Computed values

Within DFT-PBEsol, TaWNb$_{2}$Si$_{4}$Sb$_{4}$ (space group I4mm) is found to have a volume of 18 Å³/atom.